Simulation summary

Formula & Space group & System & Theory & Remark & Result \\
\hline
trigonal mercury antimonide HgSb2 & No. 164 & neutral missing Hg atom (v_Hg), simulation box of 27 atoms & r²SCAN & doubtful & DOS near EF (about ±0.4 eV) 0.288 states/eV per atom \\
SrMg6Zn4 & P-6m2 & neutral Mg interstitial, 33-atom cell & r²SCAN & - & DOS near EF (about ±0.4 eV) 0.344 states/eV per atom \\
corundum-type V2O3 & R-3c & Mn substituting for V, 25% Mn & GGA-PBEsol & - & DOS near EF (about ±0.4 eV) 0.717 states/eV per atom; DOS spin polarization near EF 60.12 %; total spin magnetic moment of the cell 9.936 μB; maximum spin magnetic moment on a single atom 3.878 μB \\
Y4SnPTe2 & P2/m & neutral Te vacancy (site 1 of 2), 32-atom cell & r²SCAN & - & DOS near EF (about ±0.4 eV) 0.381 states/eV per atom \\
Y2Al3Si2 & C2/m & Hf substituting for Y, 1 in 8 & HISS & - & DOS near EF (about ±0.4 eV) 0.215 states/eV per atom \\
Hf3Ge2 & P4/mbm & Re substituting for Ge, 1 in 12 & MS-B86bl & - & DOS near EF (about ±0.4 eV) 0.660 states/eV per atom \\
tetragonal hafnium gallium sulfide HfGaS & No. 129 & - & optB88-vdW & - & DOS near EF (about ±0.4 eV) 0.373 states/eV per atom \\
LaCu2GeSi & I4mm & - & r2SCAN+rVV10 & - & DOS near EF (about ±0.4 eV) 0.269 states/eV per atom \\
orthorhombic ordered In0.75Ga0.25Te & No. 65 & - & GGA-PBEsol & - & DOS near EF (about ±0.4 eV) 0.423 states/eV per atom \\
rhombohedral barium nickel oxide BaNi4O8 & No. 166 & Co substitutional on Ni (Co_Ni) (site 1 of 2), 25% Co-doped & optB88-vdW & - & DOS near EF (about ±0.4 eV) 0.587 states/eV per atom; DOS spin polarization near EF 35.03 %; total spin magnetic moment of the cell 0.959 μB; maximum spin magnetic moment on a single atom 0.238 μB \\
rhombohedral CoNi2Sn4 intermetallic & No. 166 & - & HSE & - & DOS near EF (about ±0.4 eV) 0.371 states/eV per atom \\
rhombohedral bismuth arsenide Bi4As3 & No. 166 & neutral interstitial As (As_i), simulation box of 28 atoms & r²SCAN & - & DOS near EF (about ±0.4 eV) 0.483 states/eV per atom \\
monoclinic Zr2CoGa intermetallic & No. 11 & - & HSE & - & DOS near EF (about ±0.4 eV) 0.562 states/eV per atom \\
Ti2RuZn & P4/mmm & Ni substituting for Zn, 1 in 8 & GGA-PBEsol & - & DOS near EF (about ±0.4 eV) 0.644 states/eV per atom \\
anti-CdI2-type Ti2O & P-3m1 & P substituting for O, 1 in 9 & GGA-PBEsol & - & DOS near EF (about ±0.4 eV) 0.532 states/eV per atom \\
monoclinic YAu8Al4 intermetallic & No. 12 & - & LDA & - & DOS near EF (about ±0.4 eV) 0.343 states/eV per atom \\
gamma-pentaniobium trisilicide & - & Pt substitutional on Si (Pt_Si), 16.7% Pt-doped & SOGGA & - & DOS near EF (about ±0.4 eV) 0.681 states/eV per atom \\
rhombohedral Ca3MgPd8 intermetallic & No. 160 & - & mBEEF & - & DOS near EF (about ±0.4 eV) 0.566 states/eV per atom \\
tetragonal SrMg2In9 intermetallic & No. 123 & neutral Sr-on-In antisite (Sr_In) (site 3 of 4), simulation box of 24 atoms & r²SCAN & - & DOS near EF (about ±0.4 eV) 0.409 states/eV per atom \\
Ba2RhPdGa & P4/nmm & - & HSE & - & DOS near EF (about ±0.4 eV) 0.346 states/eV per atom \\
orthorhombic nickel diphosphide & No. 58 & Cu substitutional on Ni (Cu_Ni), 1-in-8 replacement & HISS & - & DOS near EF (about ±0.4 eV) 0.170 states/eV per atom \\
NiB & Cmcm & Sn substituting for Ni, 1 in 12 & r2SCAN+rVV10 & - & DOS near EF (about ±0.4 eV) 0.400 states/eV per atom \\
tetragonal YNi2Al2 intermetallic & No. 139 & - & r²SCAN & - & DOS near EF (about ±0.4 eV) 0.696 states/eV per atom \\
BaAuO2 & P63/mmc & S substituting for O, 1 in 16 & r²SCAN & - & DOS near EF (about ±0.4 eV) 1.117 states/eV per atom \\
triclinic Zr4CN3 & No. 2 & neutral C-on-N antisite (C_N) (site 3 of 3), simulation box of 32 atoms & HSE & - & DOS near EF (about ±0.4 eV) 0.231 states/eV per atom \\
cubic barium indium rhenium oxide Ba2InReO6 & No. 225 & Hg substitutional on In (Hg_In), 1-in-4 replacement & GGA-PBEsol & - & DOS near EF (about ±0.4 eV) 0.371 states/eV per atom; DOS spin polarization near EF 70.65 %; total spin magnetic moment of the cell 6.995 μB; maximum spin magnetic moment on a single atom 1.101 μB \\
cubic ordered Mg0.25Cd0.75TaCu4 & No. 215 & - & GGA-PBEsol & - & DOS near EF (about ±0.4 eV) 0.682 states/eV per atom; excess enthalpy over a mechanical mixture of F-43m MgTaCu4 and F-43m CdTaCu4 -2.905 meV/atom \\
triclinic Ca2Zn2Bi3 intermetallic & No. 2 & neutral Ca-on-Zn antisite (Ca_Zn) (site 2 of 2), simulation box of 28 atoms & r2SCAN+rVV10 & doubtful: the average over energy may be far from the value at the Fermi level itself, and can even change the other way & DOS near EF (about ±0.4 eV) 0.090 states/eV per atom \\
Mg2Pt3Si & R-3m & neutral Pt-on-Mg antisite, 24-atom cell & LDA & - & DOS near EF (about ±0.4 eV) 0.280 states/eV per atom \\
monoclinic lanthanum iron rhodium germanide La2FeRhGe4 & No. 6 & - & LAK & - & DOS near EF (about ±0.4 eV) 0.388 states/eV per atom \\
orthorhombic ordered Hf2Ir2CoNiAl0.5Ga1.5 & No. 42 & - & r²SCAN & - & DOS near EF (about ±0.4 eV) 0.415 states/eV per atom; DOS spin polarization near EF 26.66 %; maximum spin magnetic moment on a single atom 1.413 μB \\
cubic Laves phase Rh2Ca & - & Ta substitutional on Ca (Ta_Ca), 1-in-8 replacement & vdW-DF & - & DOS near EF (about ±0.4 eV) 0.849 states/eV per atom \\